At the r2SCAN+rVV10 level, a neutral O vacancy in Rb2Zn2OS2 (C2/m) (28-atom cell, from the pure elements) shows a defect formation energy of 4.33 eV.

At the r2SCAN+D4 level, Va_O^{×} (next to 1 Al) in MgLuAlO4 (R3m, no. 160) (28-site supercell, all Δμ = 0 relative to the elemental phases) shows a defect formation energy of 7.16 eV.

According to r2SCAN+D4, Va_Cs^{×} in Cs2BaI4 (C2/m, no. 12) (28-site supercell, all Δμ = 0 relative to the elemental phases) has a defect formation energy of 4.65 eV.

At the r²SCAN level, Au_Ti^{×} (8-fold site) in Ti2Pd2Au2InAl (P-4m2, no. 115) (32-site supercell, all Δμ = 0 relative to the elemental phases) shows a defect formation energy of 1.47 eV.

At the r²SCAN level, Te_Cd^{×} in CdZn2STe2 (C222, no. 21) (24-site supercell, all Δμ = 0 relative to the elemental phases) shows a defect formation energy of 2.34 eV.

According to SevenNet-l3i5 (machine-learned potential), a neutral Sc vacancy (site 2 of 2) in Sc3In3Ga2N8 (P2/m) (32-atom cell, from the pure elements) has a defect formation energy of 5.41 eV.

At the vdW-DF3-opt2 level, Va_S^{×} in Sc3S2 (R-3m, no. 166) (35-atom simulation cell, Sc-rich chemical potentials) (remark: doubtful: it includes the strain energy of another functional's geometry) shows a defect formation energy of 0.38 eV.

At the HSE level, Co_i^{×} in CaRuCoSi2 (I-4m2, no. 119) (25-site supercell, all Δμ = 0 relative to the elemental phases) (remark: doubtful: it includes the strain energy of another functional's geometry) shows a defect formation energy of 2.20 eV.

According to GGA-PBEsol, a neutral Au-on-Y antisite in Mg3Y3Au2Ga (P-62m) (27-atom cell, from the pure elements) has a defect formation energy of 1.16 eV.

According to r²SCAN, Va_Hf^{×} (next to 2 C and 4 N) in Hf2Nb2CN3 (P4/mmm, no. 123) (32-site supercell, all Δμ = 0 relative to the elemental phases) (remark: doubtful) has a defect formation energy of 2.92 eV.

According to HSE, a neutral V vacancy (site 4 of 5) in V11Ir (C2/m) (24-atom cell, V-rich) (remark: doubtful: it includes the strain energy of another functional's geometry) has a defect formation energy of 3.57 eV.

At the GGA-PBEsol level, a neutral Ta vacancy in HfTa2C2 (Immm) (35-atom cell, from the pure elements) shows a defect formation energy of 5.06 eV.

At the MACE-MPA-0 (machine-learned potential) level, C_i^{×} in Cr8Ru (I4/mmm, no. 139) (27-atom simulation cell, Ru-rich chemical potentials) shows a defect formation energy of 0.94 eV.

According to TM, a neutral Pd-on-Ti antisite in ScTiPd6 (P4/mmm) (32-atom cell, from the pure elements) (remark: doubtful: it includes the strain energy of another functional's geometry) has a defect formation energy of 2.91 eV.

According to r²SCAN, Va_P^{×} (next to 2 Nb and 4 Ta) in Ta3NbP4 (Imm2, no. 44) (32-site supercell, all Δμ = 0 relative to the elemental phases) has a defect formation energy of 4.44 eV.

At the vdW-DF-cx level, N_i^{×} in Mg3Ir2PtIn3 (P-62m, no. 189) (27-site supercell, all Δμ = 0 relative to the elemental phases) (remark: doubtful: it includes the strain energy of another functional's geometry) shows a defect formation energy of 0.66 eV.

According to GGA-PBEsol, Va_Al^{×} (site 1 of 2) in TaRu5Al4 (P-1, no. 2) (30-site supercell, all Δμ = 0 relative to the elemental phases) has a defect formation energy of 4.82 eV.

At the DFT-LDA level, a neutral Ge interstitial in Ge11C (C2) (24-atom cell, Ge-rich) (remark: doubtful: it includes the strain energy of another functional's geometry) shows a defect formation energy of 0.74 eV.

According to vdW-DF-cx, N_i^{×} in ZrTiSi (P4/nmm, no. 129) (24-site supercell, all Δμ = 0 relative to the elemental phases) (remark: doubtful: it includes the strain energy of another functional's geometry) has a defect formation energy of -3.22 eV.

At the PET-MAD-S 1.6 (machine-learned potential) level, Ge_Sn^{×} in SnGe6Si (R3, no. 146) (32-site supercell, all Δμ = 0 relative to the elemental phases) shows a defect formation energy of 0.61 eV.

At the rMS-RPBEl level, a neutral N interstitial in MgRh4Ge6 (I-42m) (33-atom cell, from the pure elements) (remark: doubtful: it includes the strain energy of another functional's geometry) shows a defect formation energy of 2.09 eV.

At the HSE level, Ga_Ca^{×} in Ca2PtZn3Ga4 (P-4m2, no. 115) (30-site supercell, all Δμ = 0 relative to the elemental phases) (remark: doubtful: it includes the strain energy of another functional's geometry) shows a defect formation energy of 2.47 eV.

According to r²SCAN, Va_Zn^{×} (site 2 of 3) in MgZn3O4 (Cc, no. 9) (32-site supercell, all Δμ = 0 relative to the elemental phases) has a defect formation energy of 6.25 eV.

According to GGA-PBEsol, a neutral Ru vacancy (site 1 of 4) in Ru6CoCuAl8 (P4/mmm) (32-atom cell, from the pure elements) has a defect formation energy of 1.45 eV.

According to GGA-PBEsol, Va_F^{×} (next to 1 Cs and 5 Rb) in CsRb4F5 (C2/m, no. 12) (30-site supercell, all Δμ = 0 relative to the elemental phases) has a defect formation energy of 6.01 eV.

At the HSE level, a neutral Cu vacancy (site 4 of 7) in Cu14ZnGe (Amm2) (48-atom cell, from the pure elements) (remark: doubtful: it includes the strain energy of another functional's geometry) shows a defect formation energy of 0.86 eV.

According to HSE, C_i^{×} in HfTi2Si2 (P4/mbm, no. 127) (30-site supercell, all Δμ = 0 relative to the elemental phases) (remark: doubtful: it includes the strain energy of another functional's geometry) has a defect formation energy of 0.03 eV.

According to HSE, Va_Ni^{×} (10-fold site) in YFe4Ni8 (C2/m, no. 12) (26-site supercell, all Δμ = 0 relative to the elemental phases) (remark: doubtful: it includes the strain energy of another functional's geometry) has a defect formation energy of 1.73 eV.

According to HSE, Pd_Ni^{×} (11-fold site) in Zr3PdNi3As4 (Pm, no. 6) (33-site supercell, all Δμ = 0 relative to the elemental phases) (remark: doubtful: it includes the strain energy of another functional's geometry) has a defect formation energy of -0.29 eV.

At the TM level, a neutral Sn vacancy (site 1 of 2) in Sn2WMoS8 (P3m1) (36-atom cell, from the pure elements) (remark: doubtful: it includes the strain energy of another functional's geometry) shows a defect formation energy of 3.87 eV.

At the r2SCAN+rVV10 level, Va_Se^{×} in Pd3NiSe4 (P42/m, no. 84) (32-site supercell, all Δμ = 0 relative to the elemental phases) shows a defect formation energy of 3.29 eV.

According to r²SCAN, H_i^{×} in Sc3Ru2Ni (P4/mmm, no. 123) (24-site supercell, all Δμ = 0 relative to the elemental phases) has a defect formation energy of -0.67 eV.